* decomposition of adsorbed cyclo[CH₂CH₂CH₂CHCH₂CH₂CHCH] to adsorbed 1,5-cyclooctadiene and adsorbed H on Cu(111), cod: 1,5-cyclooctadiene: rev-vdW-DF2 transition-state C–H bond length for the bond being broken 1.58 Å, rigid-slab imaginary frequency at the first-order saddle point, given as a positive number 887 cm-1, Bader charge on the adsorbate in the transition state (net) -0.21 e, ZPE correction to Ea,fwd -0.12 eV
* CH₃CH₂CH₂* → CH₃CHCH₂* + H* step on the Al-terminated γ-TiAl(110) slab: rev-vdW-DF2 transition-state C–H bond length for the bond being broken 1.53 Å, rigid-slab imaginary frequency at the first-order saddle point, given as a positive number 1013 cm-1, Bader charge on the adsorbate in the transition state (net) -0.89 e, ZPE correction to Ea,fwd -0.17 eV
* reaction Rh(acac)3* → Rh(CH3C(O)CHC(CH2)O)(acac)2* + H* on Rh(111) precovered with 23.5 B per nm², 1.57 nm² cell, acac: acetylacetonate: rev-vdW-DF2 (remark: the layer has a lower arrangement that the search missed; the surface itself rearranges; the search may have missed a lower arrangement of the layer) transition-state C–H bond length for the bond being broken 1.64 Å, rigid-slab imaginary frequency at the first-order saddle point, given as a positive number 719 cm-1, Bader charge on the adsorbate in the transition state (net) -0.55 e, ZPE correction to Ea,fwd -0.18 eV
* CH₃CH₂CH₃* → CH₃CHCH₃* + H* on Co/Si-terminated CoSi(100): rev-vdW-DF2 transition-state C–H bond length for the bond being broken 1.72 Å, rigid-slab imaginary frequency at the first-order saddle point, given as a positive number 565 cm-1, Bader charge on the adsorbate in the transition state (net) -0.28 e, ZPE correction to Ea,fwd -0.11 eV
* cyclo[CH(O)CH₂CH₂CHCHCH]* + * → cyclo[CCHCH(O)CH₂CH₂CH]* + H* over Ru(0001): rev-vdW-DF2 transition-state C–H bond length for the bond being broken 1.65 Å, rigid-slab imaginary frequency at the first-order saddle point, given as a positive number 819 cm-1, Bader charge on the adsorbate in the transition state (net) -0.91 e, ZPE correction to Ea,fwd -0.16 eV
* step in which adsorbed CH₂C and adsorbed O react to give adsorbed CHC and adsorbed OH on Ni(111): rev-vdW-DF2 transition-state C–H bond length for the bond being broken 1.51 Å, d(H–O) at the transition state for the incipient bond 1.18 Å, rigid-slab imaginary frequency at the first-order saddle point, given as a positive number 1392 cm-1, Bader charge on the adsorbate in the transition state (net) -1.14 e, ZPE correction to Ea,fwd -0.19 eV
* the reaction CH3CH2CH2C* → CH3CH2CHC* + H* on Al/Sc-terminated Al3Sc(111): rev-vdW-DF2 transition-state C–H bond length for the bond being broken 1.62 Å, rigid-slab imaginary frequency at the first-order saddle point, given as a positive number 984 cm-1, Bader charge on the adsorbate in the transition state (net) -1.99 e, ZPE correction to Ea,fwd -0.16 eV
* CH₂CH(ads) → CH₂C(ads) + H(ads) on C54-TiSi₂(131) (Si/Ti termination, a < b < c): rev-vdW-DF2 transition-state C–H bond length for the bond being broken 1.68 Å, rigid-slab imaginary frequency at the first-order saddle point, given as a positive number 1048 cm-1, Bader charge on the adsorbate in the transition state (net) -1.55 e, ZPE correction to Ea,fwd -0.14 eV
* dissociation of adsorbed CHNH into CNH* and H* on Si-terminated Mo₃Si(110): rev-vdW-DF2 transition-state C–H bond length for the bond being broken 1.80 Å, rigid-slab imaginary frequency at the first-order saddle point, given as a positive number 449 cm-1, Bader charge on the adsorbate in the transition state (net) -1.30 e, ZPE correction to Ea,fwd -0.15 eV
* the reaction Ta(CH3CH(CH2)CH3)F4* → Ta(CH3C(CH2)CH3)F4* + H* on Al-terminated Al3Ta(110): rev-vdW-DF2 (remark: the barrier may be too low, as DFT didn't follow the whole path) transition-state C–H bond length for the bond being broken 1.53 Å, rigid-slab imaginary frequency at the first-order saddle point, given as a positive number 520 cm-1, Bader charge on the adsorbate in the transition state (net) -1.85 e, ZPE correction to Ea,fwd -0.13 eV
* decomposition of surface-bound CH₂C to CHC* and H* on Ru/Si-terminated CsCl-type RuSi (110): rev-vdW-DF2 transition-state C–H bond length for the bond being broken 1.62 Å, rigid-slab imaginary frequency at the first-order saddle point, given as a positive number 742 cm-1, Bader charge on the adsorbate in the transition state (net) -1.10 e, ZPE correction to Ea,fwd -0.17 eV
* reaction hfac* + O* → CF3C(O)CC(CF3)O* + OH* on Ir(211), hfac: hexafluoroacetylacetonate: rev-vdW-DF2 (remark: a much lower path may exist) transition-state C–H bond length for the bond being broken 1.32 Å, d(H–O) at the transition state for the incipient bond 1.29 Å, rigid-slab imaginary frequency at the first-order saddle point, given as a positive number 1243 cm-1, Bader charge on the adsorbate in the transition state (net) -1.33 e, ZPE correction to Ea,fwd -0.14 eV
* dissociation of adsorbed CH₃NCH into CH₂NCH* and H* on Si-terminated TaSi₂(101̄2): rev-vdW-DF2 transition-state C–H bond length for the bond being broken 1.60 Å, rigid-slab imaginary frequency at the first-order saddle point, given as a positive number 946 cm-1, Bader charge on the adsorbate in the transition state (net) -1.81 e, ZPE correction to Ea,fwd -0.18 eV
* the reaction CH3CC* + O* → CH2CC* + OH* on Mo(110): rev-vdW-DF2 transition-state C–H bond length for the bond being broken 1.52 Å, d(H–O) at the transition state for the incipient bond 1.15 Å, rigid-slab imaginary frequency at the first-order saddle point, given as a positive number 1040 cm-1, Bader charge on the adsorbate in the transition state (net) -2.10 e, ZPE correction to Ea,fwd -0.15 eV
* surface reaction CHC* → C2* + H* on the Si-terminated PtSi(011) surface (axes b < a < c): rev-vdW-DF2 transition-state C–H bond length for the bond being broken 1.63 Å, rigid-slab imaginary frequency at the first-order saddle point, given as a positive number 903 cm-1, Bader charge on the adsorbate in the transition state (net) -1.46 e, ZPE correction to Ea,fwd -0.15 eV
* CH₃CH₂CH₃* → CH₃CH₂CH₂* + H* on Ni/Si-terminated NiSi(111): rev-vdW-DF2 transition-state C–H bond length for the bond being broken 1.45 Å, rigid-slab imaginary frequency at the first-order saddle point, given as a positive number 1206 cm-1, Bader charge on the adsorbate in the transition state (net) -0.30 e, ZPE correction to Ea,fwd -0.14 eV
* C₂H₄* → CH₂CH* + H* on the Si-terminated tetragonal WSi₂(112) surface: rev-vdW-DF2 transition-state C–H bond length for the bond being broken 1.72 Å, rigid-slab imaginary frequency at the first-order saddle point, given as a positive number 655 cm-1, Bader charge on the adsorbate in the transition state (net) -1.69 e, ZPE correction to Ea,fwd -0.17 eV
* reaction Co(EtCp)* + O* → Co(cyclo[C(CHCH3)CHCHCHCH])* + OH* on Co(0001): rev-vdW-DF2 transition-state C–H bond length for the bond being broken 1.51 Å, d(H–O) at the transition state for the incipient bond 1.11 Å, rigid-slab imaginary frequency at the first-order saddle point, given as a positive number 701 cm-1, Bader charge on the adsorbate in the transition state (net) -0.61 e, ZPE correction to Ea,fwd -0.16 eV
* reaction Co(Me-amd)* → Co(CH3NC(CH3)NCH2)* + H* on Co/Si-terminated CoSi2(110), Me-amd: N,N'-dimethylacetamidinate: rev-vdW-DF2 transition-state C–H bond length for the bond being broken 1.61 Å, rigid-slab imaginary frequency at the first-order saddle point, given as a positive number 918 cm-1, Bader charge on the adsorbate in the transition state (net) -0.83 e, ZPE correction to Ea,fwd -0.16 eV
* the reaction Ir(Me-amd)* → Ir(CH3NC(CH3)NCH2)* + H* on Al/Ir-terminated IrAl(110), Me-amd: N,N'-dimethylacetamidinate: rev-vdW-DF2 transition-state C–H bond length for the bond being broken 1.70 Å, rigid-slab imaginary frequency at the first-order saddle point, given as a positive number 422 cm-1, Bader charge on the adsorbate in the transition state (net) -0.81 e, ZPE correction to Ea,fwd -0.15 eV
* dissociation of adsorbed CH₃NCH₂ into adsorbed CH₂NCH₂ and H on Mo/Si-terminated tetragonal MoSi₂(110): rev-vdW-DF2 transition-state C–H bond length for the bond being broken 1.70 Å, rigid-slab imaginary frequency at the first-order saddle point, given as a positive number 791 cm-1, Bader charge on the adsorbate in the transition state (net) -1.43 e, ZPE correction to Ea,fwd -0.16 eV
* dissociation of adsorbed CH₃CH₂CH₂ into CH₃CHCH₂* and H* on Si-terminated NiSi₂(111): rev-vdW-DF2 transition-state C–H bond length for the bond being broken 1.95 Å, rigid-slab imaginary frequency at the first-order saddle point, given as a positive number 446 cm-1, Bader charge on the adsorbate in the transition state (net) -0.72 e, ZPE correction to Ea,fwd -0.19 eV
* reaction Cu(acac)* → Cu(CH3C(O)CHC(CH2)O)* + H* on Al-terminated θ-CuAl2(001), acac: acetylacetonate: rev-vdW-DF2 (remark: the surface itself rearranges) transition-state C–H bond length for the bond being broken 1.61 Å, rigid-slab imaginary frequency at the first-order saddle point, given as a positive number 882 cm-1, Bader charge on the adsorbate in the transition state (net) -2.55 e, ZPE correction to Ea,fwd -0.17 eV
* CH₃CCH₂_ad → CH₂CCH₂_ad + H_ad on δ-Ni₂Si (100) (Ni-terminated, axes b < a < c): rev-vdW-DF2 transition-state C–H bond length for the bond being broken 1.80 Å, rigid-slab imaginary frequency at the first-order saddle point, given as a positive number 527 cm-1, Bader charge on the adsorbate in the transition state (net) -0.88 e, ZPE correction to Ea,fwd -0.15 eV